Computed values

According to r2SCAN, the (2 1 1) face of Ta4MnSi3 (space group I4/mcm, no. 140) has a surface energy γ of 2.7 J/m^2.
At the r2SCAN+rVV10 level, the (0 1 0) face of HgSnBi2 (space group Pmmn, no. 59) shows a surface energy γ of 0.5 J/m^2.
At the r2SCAN level, the (1 0 1) face of Gd8AgGa7O24 (space group P2_1/c, no. 14) shows a surface energy γ of 1.3 J/m^2.
According to r2SCAN, the (0001) face of Al2Ti3O2N4 (space group R-3m, no. 166) has a surface energy γ of 0.1 J/m^2.
According to r2SCAN, the (1 1 4) face of TiW2MnFe5Al3 (space group I-4m2, no. 119) (NSP calculation) has a surface energy γ of 3.5 J/m^2.
According to r2SCAN, the (10-12) face of Ta4Fe2Al (space group P6/mmm, no. 191) has a surface energy γ of 2.8 J/m^2.
According to r2SCAN, the (0001) surface of NaPt8 (space group P3m1) has a surface energy γ of 1.2 J/m^2.
According to r2SCAN, the (1 1 2) face of Ba3SiO5 (space group I4/mcm, no. 140) (remark: may be polar) has a surface energy γ of 1.5 J/m^2.
According to r2SCAN, the (0 1 0) face of ordered FeGa0.25Al0.75 (space group Pmmm, no. 47) has a surface energy γ of 1.8 J/m^2.
At the r2SCAN+rVV10 level, the (010) surface of Mg2Cd8Be10Se15S5 (space group Pc) shows a surface energy γ of 0.5 J/m^2.
According to r2SCAN+rVV10, the (0001) face of LuInSe2 (space group R-3m, no. 166) has a surface energy γ of 0.2 J/m^2.
According to r2SCAN, the (02-21) face of Rh3Zn4 (space group R-3, no. 148) has a surface energy γ of 1.9 J/m^2.
At the r2SCAN level, the (1 1 3) face of LaIr2Ge2 (space group P4/nmm, no. 129) shows a surface energy γ of 1.5 J/m^2.
At the r2SCAN+rVV10 level, the (1 1 0) face of ordered Ga0.25Al0.75Sb0.75As0.25 (space group Pmn2_1, no. 31) shows a surface energy γ of 0.7 J/m^2.
According to r2SCAN+rVV10, the (1 0 0) face of Ag2S2O7 (space group C2/c, no. 15) has a surface energy γ of 0.3 J/m^2.
According to r2SCAN, the (11-23) face of LiNbO3-type ZnSnO3 (space group R3c, no. 161) (remark: may be polar) has a surface energy γ of 1.7 J/m^2.
According to r2SCAN, the (1 0 0) face of TmZrGa4 (space group C2/m, no. 12) has a surface energy γ of 1.2 J/m^2.
According to r2SCAN, the (10-11) face of LiCu3 (space group P6_3/mmc, no. 194) has a surface energy γ of 1.3 J/m^2.
At the r2SCAN level, the (10-17) surface of Zr2WRe3 (space group R-3m) shows a surface energy γ of 3.0 J/m^2.
According to r2SCAN, the (0 1 2) face of ordered Hf2In0.5Ga0.5N (space group Pmmn, no. 59) has a surface energy γ of 1.7 J/m^2.
At the r2SCAN+U level, the (0 0 1) face of CoOF (space group Pmn2_1, no. 31) (remark: may be polar) shows a surface energy γ of 2.2 J/m^2.
According to r2SCAN, the (110) surface of Be27PoS26 (space group F-43m) has a surface energy γ of 0.6 J/m^2.
At the r2SCAN level, the (102) surface of Al5Si18C20PN4 (space group Pm) (remark: may be polar) shows a surface energy γ of 3.3 J/m^2.
At the r2SCAN+rVV10 level, the (1 1 0) face of AgCdBeAlS4 (space group Pc, no. 7) shows a surface energy γ of 0.6 J/m^2.